Relaxed structures from a DFT study of interstitial Na at the threading mixed (a+c) dislocation in AlN (P63mc)

They can include metastable forms and reference structures, such as a clean host or a free molecule. Learned potentials proposed many of the starting structures, and made any amorphous part.

The defect in the dipole's cell (Al336N336Na, net moment 1 μB), relaxed in r2SCAN:
673
Lattice="18.421 -18.8895 1.8583 18.7425 18.8895 -2.6399 0 0 9.9566" pbc="T T T"
N 21.318 8.989 -1.513
N 16.723 11.73 -1.485
N 22.898 11.655 -1.523
N 19.832 11.716 -1.417
Al 27.52 7.209 -1.32
N 21.586 14.387 -1.262
N 15.542 14.466 -1.318
Al 25.95 9.839 -1.221
Al 13.488 9.961 -1.228
N 18.534 14.467 -1.227
Al 26.104 4.549 -0.991
Al 15.107 7.214 -1.032
Al 24.456 7.194 -1.04
Al 16.657 9.924 -0.961
Al 22.883 9.87 -0.976
Al 24.467 12.515 -0.99
Al 15.176 12.692 -0.958
N 20.421 17.128 -0.954
Al 18.263 7.221 -0.895
Al 21.376 7.206 -0.901
Al 19.787 9.909 -0.889
N 17.341 17.25 -0.925
Al 27.907 1.938 -0.817
Al 16.831 4.526 -0.814
Al 19.961 4.526 -0.774
Al 23.05 4.517 -0.831
Al 18.3 12.639 -0.796
Al 21.412 12.58 -0.807
Al 24.834 1.837 -0.682
Al 34.508 1.124 -0.612
Al 18.666 1.831 -0.59
Al 21.753 1.825 -0.614
Al 20.113 15.311 -0.554
Al 17.016 15.399 -0.576
Al 29.635 -0.634 -0.542
Al 26.631 -0.841 -0.445
Al 18.953 18.055 -0.242
Al 28.56 -3.536 -0.061
Al 9.441 0.459 -0.073
N 31.93 4.709 -0.114
Al 33.466 3.762 0.036
N 7.096 4.407 -0.024
Al 6.559 0.781 0.062
Al 3.508 0.879 0.078
Al 13.166 -3.677 0.257
N 8.826 7.072 0.261
Al 30.326 -6.123 0.403
Al 5.437 3.538 0.391
N 10.385 9.86 0.353
N 10.373 4.261 0.456
N 29.091 4.58 0.537
Al 8.623 3.429 0.591
N 11.963 7.106 0.608
N 27.482 7.214 0.563
N 8.72 -4.675 0.666
Al 7.188 6.194 0.679
N 13.517 9.943 0.694
N 25.915 9.862 0.664
N 7.178 -7.293 0.832
Al 11.761 -6.372 0.753
N 24.437 7.199 0.848
N 13.675 4.411 0.941
N 26.084 4.544 0.891
N 15.126 7.197 0.882
N 16.665 9.935 0.949
N 22.863 9.884 0.917
N 24.422 12.552 0.898
Al 10.259 -9.025 1.046
Al 10.272 -3.88 1.036
Al 10.361 6.114 1.006
Al 29.061 6.366 1.031
N 18.273 7.216 1.01
N 21.376 7.204 0.996
N 19.783 9.917 1.012
N 15.165 12.703 0.954
N 31.188 1.787 1.083
N 27.878 1.94 1.072
Al 30.671 3.789 1.06
N 16.852 4.503 1.095
N 19.975 4.513 1.126
N 23.054 4.507 1.063
Al 11.933 8.963 1.126
Al 27.487 8.984 1.11
N 21.382 12.605 1.091
N 18.29 12.651 1.114
Al 8.744 -6.422 1.245
N 5.835 -4.583 1.192
N 32.766 -1.132 1.161
N 24.841 1.82 1.214
Na 32.121 -3.321 1.319
N 29.592 -0.551 1.321
N 34.53 1.229 1.291
N 12.494 1.612 1.32
N 15.595 1.769 1.303
N 18.686 1.811 1.311
N 21.77 1.809 1.285
Al 13.542 11.78 1.256
N 20.058 15.347 1.344
N 16.977 15.435 1.324
Al 13.557 6.259 1.385
Al 26.004 6.332 1.373
Al 15.075 9.027 1.421
Al 24.418 8.976 1.411
N 7.8 -1.974 1.512
N 20.495 -0.896 1.511
N 23.574 -0.897 1.48
N 26.648 -0.855 1.45
Al 12.157 3.442 1.523
Al 27.657 3.733 1.465
N 4.745 -1.833 1.621
N 11.307 -1.337 1.636
N 14.334 -0.99 1.636
N 17.416 -0.907 1.561
Al 16.715 6.323 1.58
Al 19.843 6.319 1.634
Al 22.938 6.306 1.565
Al 18.223 9.022 1.575
Al 21.335 8.996 1.568
Al 16.698 11.74 1.586
Al 22.914 11.651 1.565
N 22.334 -14.382 1.718
N 19.21 -3.6 1.741
N 22.29 -3.609 1.692
N 25.392 -3.596 1.704
Al 34.4 -0.593 1.73
Al 15.317 3.59 1.702
Al 24.624 3.631 1.657
Al 19.828 11.703 1.659
Al 15.367 14.49 1.702
N 18.913 18.094 1.653
N 19.232 -14.311 1.757
Al 7.393 -3.754 1.754
Al 31.321 -0.321 1.805
N 9.413 0.489 1.789
Al 26.425 0.977 1.846
Al 18.447 3.624 1.765
Al 21.549 3.618 1.75
Al 18.48 14.429 1.84
Al 21.564 14.365 1.822
N 20.937 -11.675 1.882
N 24.074 -11.745 1.913
N 22.534 -9.021 1.914
N 20.914 -6.308 1.858
N 24.027 -6.329 1.859
N 16.152 -3.622 1.871
N 28.592 -3.529 1.9
Al 23.343 0.919 1.917
Al 29.425 1.312 1.858
Al 18.854 -17.938 1.975
N 16.179 -14.238 1.958
N 17.845 -11.623 2.018
N 25.67 -9.052 2.002
N 19.424 -8.978 1.971
N 17.828 -6.293 1.972
N 27.164 -6.307 1.977
Al 4.415 -3.642 2.002
N 6.568 0.82 1.951
Al 14.118 0.841 2.004
N 3.525 0.91 1.976
Al 17.182 0.909 1.981
Al 20.261 0.917 1.959
N 13.14 -3.755 2.121
Al 25.153 -1.773 2.132
Al 28.27 -1.662 2.1
Al 33.029 2.117 2.087
Al 20.4 17.096 2.125
Al 20.748 -15.281 2.235
N 16.343 -8.96 2.174
N 14.768 -6.332 2.217
Al 18.99 -1.79 2.195
Al 22.065 -1.794 2.15
Al 11.171 0.523 2.174
Al 17.347 17.182 2.164
Al 17.699 -15.213 2.347
N 14.785 -11.581 2.336
Al 23.86 -4.507 2.336
Al 15.927 -1.813 2.284
Al 9.479 -1.475 2.341
Al 6.356 -1.015 2.292
N 5.458 3.571 2.297
Al 22.473 -12.615 2.426
N 30.376 -6.172 2.352
Al 20.77 -4.5 2.354
Al 26.983 -4.464 2.394
Al 12.886 -1.966 2.406
Al 3.27 -0.911 2.354
Al 19.384 -12.559 2.483
Al 20.973 -9.895 2.515
Al 24.084 -9.942 2.527
N 13.267 -8.966 2.515
Al 19.386 -7.188 2.528
Al 22.473 -7.215 2.465
Al 25.596 -7.225 2.529
Al 17.715 -4.492 2.456
N 8.644 3.438 2.485
N 11.711 -6.343 2.631
N 7.206 6.203 2.587
Al 16.335 -12.502 2.718
Al 27.223 -9.981 2.685
Al 17.899 -9.859 2.655
Al 16.335 -7.185 2.723
Al 28.739 -7.191 2.715
Al 14.704 -4.542 2.674
Al 8.197 1.597 2.651
Al 5.121 1.746 2.666
Al 2.05 1.824 2.684
N 8.8 8.867 2.741
N 11.746 -11.6 2.79
N 10.144 -3.663 2.804
N 30.521 3.733 2.838
Al 14.846 -9.831 2.948
N 10.211 -9.004 2.925
N 10.413 6.109 2.929
N 28.987 6.336 2.915
Al 30.196 -4.403 3.032
Al 7.097 4.364 3.04
Al 32.022 4.699 3.042
N 11.962 8.938 3.049
N 27.434 8.96 2.996
Al 13.291 -7.201 3.059
N 8.691 -6.369 3.123
Al 11.7 -4.555 3.137
Al 13.325 -12.462 3.177
N 13.549 11.757 3.166
N 27.572 3.673 3.346
N 13.587 6.239 3.295
N 25.95 6.301 3.262
Al 8.786 7.046 3.325
N 15.097 9.014 3.334
N 24.379 8.959 3.301
Al 11.794 -9.852 3.353
N 12.139 3.449 3.415
Al 10.313 9.802 3.442
Al 10.262 -7.254 3.502
Al 10.408 4.283 3.539
N 16.714 6.306 3.486
N 19.822 6.301 3.535
N 22.899 6.283 3.462
N 18.227 9.015 3.479
N 21.317 8.988 3.465
N 16.721 11.732 3.498
N 22.898 11.656 3.456
N 7.291 -3.667 3.62
N 32.161 -3.356 3.624
N 34.349 -0.632 3.58
N 31.348 -0.354 3.639
N 15.299 3.568 3.608
N 21.505 3.589 3.65
N 24.565 3.595 3.552
N 19.835 11.71 3.561
N 15.513 14.45 3.63
N 26.371 0.945 3.748
N 29.401 1.232 3.724
N 18.416 3.599 3.669
Al 29.151 4.594 3.663
Al 11.944 7.107 3.669
Al 27.511 7.216 3.661
N 18.527 14.446 3.745
N 21.584 14.385 3.716
Al 8.84 -4.631 3.785
N 23.291 0.884 3.817
Al 25.947 9.842 3.758
Al 13.496 9.923 3.767
N 18.867 -17.897 3.878
Al 7.225 -7.272 3.929
N 4.347 -3.595 3.893
N 14.092 0.805 3.899
N 17.147 0.875 3.879
N 20.217 0.884 3.859
Al 24.448 7.2 3.94
N 25.105 -1.805 4.034
N 28.212 -1.692 3.991
Al 32.718 -1.452 3.994
N 11.151 0.552 4.048
N 33.033 2.109 3.953
Al 13.651 4.454 4.003
Al 26.088 4.565 3.991
Al 15.11 7.204 3.95
Al 16.658 9.919 4.015
Al 22.881 9.871 4.003
Al 24.466 12.516 3.988
Al 15.171 12.664 4.03
N 20.421 17.124 4.026
N 20.762 -15.251 4.136
N 18.945 -1.824 4.093
N 22.018 -1.826 4.05
Al 23.041 4.522 4.148
Al 18.263 7.22 4.084
Al 21.373 7.207 4.078
Al 19.788 9.906 4.09
N 17.356 17.208 4.063
N 17.7 -15.154 4.237
N 23.788 -4.537 4.237
N 15.884 -1.854 4.179
N 9.421 -1.369 4.239
N 6.299 -0.959 4.194
Al 31.282 1.464 4.239
Al 27.838 2 4.226
Al 16.831 4.523 4.166
Al 19.957 4.527 4.204
Al 18.306 12.626 4.185
Al 21.412 12.578 4.172
N 22.479 -12.595 4.327
Al 5.846 -4.604 4.29
N 17.662 -4.523 4.348
N 20.719 -4.527 4.251
N 26.83 -4.51 4.274
N 12.867 -2.022 4.283
N 3.219 -0.863 4.252
Al 24.809 1.849 4.297
N 19.379 -12.533 4.376
N 20.959 -9.889 4.412
N 24.082 -9.944 4.431
N 25.577 -7.25 4.436
N 19.351 -7.2 4.422
N 22.448 -7.229 4.366
Al 29.61 -0.534 4.377
Al 34.51 1.078 4.38
Al 12.495 1.681 4.391
Al 15.578 1.802 4.379
Al 18.663 1.831 4.388
Al 21.743 1.828 4.365
Al 20.109 15.307 4.418
Al 17.032 15.375 4.4
N 14.675 -15.016 4.535
N 17.872 -9.85 4.544
Al 26.606 -0.802 4.515
N 8.145 1.665 4.541
Al 17.411 -16.946 4.627
N 16.315 -12.468 4.6
N 28.679 -7.327 4.608
N 16.286 -7.199 4.609
N 14.637 -4.58 4.557
Al 7.746 -2.045 4.612
Al 17.397 -0.881 4.639
Al 20.469 -0.877 4.59
Al 23.539 -0.873 4.557
N 5.082 1.795 4.564
N 2.008 1.865 4.581
Al 4.715 -1.864 4.7
Al 11.277 -1.214 4.731
Al 14.32 -0.945 4.713
Al 18.942 18.044 4.736
Al 22.356 -14.412 4.794
Al 19.276 -14.336 4.846
N 14.802 -9.833 4.831
N 29.737 -4.661 4.772
Al 19.187 -3.582 4.823
Al 22.242 -3.594 4.771
Al 25.287 -3.58 4.784
Al 28.261 -3.467 4.798
N 13.229 -7.23 4.942
Al 20.899 -6.297 4.937
Al 23.991 -6.318 4.931
Al 9.441 0.459 4.906
N 31.932 4.723 4.894
Al 24.066 -11.76 4.983
Al 20.952 -11.686 4.963
Al 22.524 -9.02 4.99
Al 27.111 -6.293 5.027
N 11.61 -4.636 5.004
Al 16.148 -3.595 4.958
Al 6.561 0.781 5.041
Al 33.46 3.754 4.999
N 7.097 4.405 4.955
Al 16.25 -14.255 5.064
N 13.272 -12.454 5.05
Al 17.886 -11.628 5.108
Al 25.641 -9.06 5.066
Al 19.434 -8.974 5.054
Al 17.83 -6.279 5.057
Al 3.511 0.878 5.058
N 11.741 -9.875 5.234
Al 30.219 -6.456 5.249
Al 13.164 -3.677 5.235
N 8.822 7.068 5.243
Al 16.371 -8.953 5.265
Al 14.787 -6.309 5.313
Al 14.846 -11.586 5.437
N 10.201 -7.286 5.381
Al 5.437 3.537 5.37
N 10.374 4.26 5.435
N 10.357 9.851 5.358
Al 32.418 -3.418 5.547
N 29.115 4.546 5.547
N 27.487 7.203 5.544
Al 13.309 -8.973 5.612
N 8.72 -4.673 5.645
Al 8.623 3.429 5.571
N 11.963 7.106 5.586
N 25.917 9.858 5.644
Al 11.759 -6.372 5.732
Al 7.186 6.192 5.661
N 13.506 9.965 5.682
N 7.176 -7.29 5.811
N 24.443 7.192 5.829
Al 11.799 -11.613 5.893
N 32.793 -1.548 5.883
N 13.675 4.412 5.92
N 26.104 4.522 5.878
N 15.123 7.203 5.863
N 16.66 9.938 5.922
N 22.864 9.882 5.896
N 24.422 12.551 5.877
N 15.137 12.73 5.944
Al 10.257 -9.024 6.024
Al 10.271 -3.878 6.016
Al 30.687 3.678 5.989
N 23.058 4.506 6.043
Al 10.361 6.114 5.986
Al 29.07 6.346 6
N 18.272 7.218 5.988
N 21.376 7.204 5.976
N 19.781 9.918 5.992
N 31.214 1.83 6.066
N 27.928 1.878 6.115
N 16.851 4.505 6.074
N 19.976 4.513 6.105
Al 11.926 8.966 6.105
Al 27.489 8.977 6.087
N 21.38 12.604 6.07
N 18.281 12.656 6.096
Al 8.743 -6.421 6.223
N 5.833 -4.582 6.171
N 24.843 1.819 6.195
Al 13.454 11.835 6.237
N 29.641 -0.704 6.262
N 34.489 1.108 6.272
N 12.494 1.612 6.298
N 15.594 1.77 6.282
N 18.685 1.812 6.29
N 21.769 1.81 6.264
N 20.064 15.35 6.317
N 17.001 15.445 6.297
N 26.613 -0.843 6.414
Al 13.555 6.261 6.365
Al 26.013 6.318 6.351
Al 15.066 9.04 6.402
Al 24.42 8.972 6.389
N 17.365 -16.932 6.518
N 7.799 -1.972 6.491
N 17.413 -0.906 6.539
N 20.489 -0.895 6.49
N 23.558 -0.894 6.456
Al 12.157 3.442 6.501
Al 27.681 3.688 6.459
Al 22.94 6.305 6.545
Al 21.334 8.996 6.547
Al 22.913 11.65 6.544
N 4.744 -1.832 6.6
N 11.305 -1.337 6.614
N 14.333 -0.989 6.615
Al 34.29 -0.733 6.609
Al 24.628 3.627 6.637
Al 16.713 6.326 6.559
Al 19.843 6.32 6.613
Al 18.22 9.024 6.555
Al 16.685 11.736 6.568
Al 19.825 11.704 6.64
N 18.901 18.098 6.633
N 22.335 -14.383 6.697
N 19.235 -14.31 6.738
Al 29.795 -4.48 6.67
Al 7.392 -3.753 6.733
N 19.201 -3.599 6.721
N 22.264 -3.609 6.673
N 25.317 -3.599 6.691
N 28.252 -3.456 6.681
Al 29.574 1.116 6.75
Al 15.317 3.591 6.681
Al 18.447 3.626 6.744
Al 21.55 3.618 6.729
N 20.908 -6.309 6.837
N 24.011 -6.33 6.838
N 16.149 -3.622 6.85
Al 31.188 -1.514 6.814
N 9.412 0.491 6.768
Al 26.429 0.972 6.833
Al 18.501 14.434 6.831
Al 21.568 14.366 6.801
Al 15.493 14.467 6.814
N 16.186 -14.227 6.943
N 20.937 -11.676 6.861
N 24.074 -11.747 6.892
N 19.423 -8.978 6.95
N 22.531 -9.023 6.893
N 27.139 -6.289 6.948
N 31.207 -3.417 6.877
N 6.567 0.821 6.93
Al 20.26 0.918 6.938
Al 23.342 0.92 6.898
N 33.427 3.804 6.877
Al 18.861 -17.944 6.957
N 17.847 -11.62 6.998
N 25.665 -9.056 6.977
N 17.825 -6.293 6.951
Al 4.413 -3.641 6.98
Al 14.117 0.842 6.983
N 3.523 0.909 6.955
Al 17.181 0.91 6.96
Al 32.985 2.022 6.992
N 13.138 -3.755 7.1
Al 22.055 -1.794 7.131
Al 25.129 -1.772 7.111
Al 28.187 -1.662 7.085
Al 20.395 17.099 7.102
Al 17.331 17.2 7.132
Al 20.749 -15.282 7.215
N 16.343 -8.958 7.152
N 14.767 -6.331 7.195
N 30.244 -6.276 7.15
Al 18.986 -1.789 7.175
Al 11.171 0.524 7.152
Al 17.698 -15.214 7.325
N 14.788 -11.574 7.318
Al 20.756 -4.501 7.336
Al 23.822 -4.511 7.324
Al 15.925 -1.813 7.263
Al 9.477 -1.472 7.319
Al 6.354 -1.014 7.271
Al 3.267 -0.912 7.332
N 5.459 3.574 7.277
Al 22.473 -12.616 7.405
Al 22.466 -7.219 7.444
Al 17.71 -4.492 7.436
Al 26.887 -4.457 7.41
Al 12.884 -1.966 7.384
Al 19.384 -12.559 7.462
Al 20.971 -9.897 7.493
Al 24.081 -9.944 7.504
N 13.266 -8.965 7.494
Al 19.382 -7.189 7.507
Al 25.586 -7.228 7.496
N 8.644 3.441 7.465
Al 17.899 -9.858 7.634
N 11.71 -6.344 7.609
Al 8.196 1.599 7.63
Al 5.12 1.747 7.644
N 7.213 6.216 7.568
Al 16.335 -12.501 7.697
Al 27.209 -9.987 7.678
Al 16.334 -7.185 7.701
Al 28.718 -7.187 7.724
Al 14.702 -4.542 7.653
Al 2.042 1.819 7.661
N 11.744 -11.598 7.768
N 10.143 -3.664 7.784
Al 14.846 -9.828 7.926
N 10.21 -9.005 7.904
N 30.555 3.633 7.888
N 10.416 6.118 7.907
N 29.005 6.321 7.885
Al 13.29 -7.201 8.037
Al 7.1 4.371 8.019
Al 32.058 4.687 7.981
N 11.971 8.952 8.019
N 27.44 8.954 7.973
Al 13.323 -12.458 8.148
N 8.69 -6.37 8.101
Al 11.699 -4.556 8.116
N 25.962 6.288 8.239
N 13.528 11.815 8.17
Al 11.793 -9.853 8.331
N 27.601 3.638 8.329
N 13.586 6.244 8.274
Al 8.797 7.068 8.305
N 15.092 9.029 8.311
N 24.383 8.955 8.278
N 12.139 3.452 8.393
N 22.904 6.28 8.44
Al 10.36 9.878 8.406
Al 10.261 -7.255 8.48
N 34.308 -0.617 8.519
N 24.577 3.585 8.531
Al 10.409 4.289 8.517
N 16.713 6.31 8.464
N 19.824 6.301 8.513
N 18.226 9.016 8.457
N 7.292 -3.667 8.598
N 29.535 1.081 8.64
N 15.299 3.569 8.587
N 18.418 3.6 8.647
N 21.511 3.587 8.629
Al 29.152 4.599 8.632
Al 11.945 7.122 8.646
Al 31.299 -3.352 8.669
N 31.184 -1.43 8.685
N 26.404 0.913 8.731
Al 8.839 -4.632 8.763
N 20.223 0.884 8.838
N 23.307 0.881 8.798
N 18.862 -17.912 8.857
Al 7.226 -7.275 8.907
N 4.349 -3.595 8.871
N 14.093 0.806 8.877
N 17.15 0.876 8.858
N 32.951 2.014 8.882
N 22.028 -1.827 9.031
N 25.12 -1.812 9.015
N 28.22 -1.746 9
N 11.152 0.553 9.027
Al 13.65 4.457 8.98
N 20.761 -15.255 9.115
N 18.95 -1.824 9.073
Al 31.09 2.041 9.059
N 17.693 -15.187 9.213
N 20.737 -4.525 9.233
N 23.841 -4.533 9.228
N 15.887 -1.853 9.158
N 9.421 -1.368 9.217
N 6.298 -0.958 9.172
N 3.216 -0.863 9.23
N 22.481 -12.593 9.306
N 22.458 -7.225 9.346
Al 5.847 -4.604 9.268
N 17.669 -4.523 9.327
N 26.999 -4.485 9.327
N 12.868 -2.022 9.262
N 19.376 -12.541 9.356
N 20.961 -9.889 9.391
N 24.09 -9.937 9.411
N 19.355 -7.2 9.401
N 25.605 -7.236 9.411
Al 32.805 -1.134 9.355
Al 12.496 1.682 9.369
Al 15.579 1.803 9.357
N 17.872 -9.855 9.524
N 14.64 -4.58 9.535
Al 23.553 -0.878 9.537
N 8.145 1.666 9.52
N 5.081 1.795 9.542
Al 17.377 -16.991 9.583
N 16.312 -12.487 9.581
N 27.244 -9.981 9.589
N 16.287 -7.201 9.588
N 28.791 -7.17 9.648
Al 7.745 -2.045 9.59
Al 17.401 -0.882 9.618
Al 20.475 -0.878 9.569
N 2.003 1.865 9.559
N 30.232 -4.358 9.687
Al 4.713 -1.864 9.678
Al 11.277 -1.214 9.709
Al 14.322 -0.945 9.691
Al 22.354 -14.412 9.773
Al 19.268 -14.349 9.82
N 14.802 -9.839 9.811
Al 19.197 -3.583 9.802
Al 22.27 -3.594 9.75
Al 25.37 -3.577 9.768
Al 20.95 -11.689 9.941
N 13.231 -7.231 9.92
Al 20.905 -6.298 9.916
Al 24.008 -6.318 9.911
Al 16.151 -3.596 9.936
Al 16.246 -14.284 10.028
N 13.27 -12.468 10.025
Al 24.068 -11.754 9.963
Al 19.434 -8.976 10.033
Al 22.527 -9.019 9.969
Al 17.832 -6.28 10.036
Al 27.14 -6.288 10.029
N 11.613 -4.637 9.982
Al 17.882 -11.637 10.085
Al 25.65 -9.048 10.05
N 11.744 -9.879 10.212
Al 16.371 -8.956 10.243
Al 14.788 -6.31 10.291
Al 14.847 -11.595 10.412
N 10.203 -7.288 10.36
Al 13.311 -8.974 10.59
Al 11.805 -11.615 10.872
N 17.357 -16.929 11.478
